Within r2SCAN meta-GGA, tetragonal GaCd2KSe4 [No. 82] is found to have a me* of 0.15 m₀.
Within TASK, rhombohedral AgLi4I5 [No. 160] is found to have a me* of 0.49 m₀.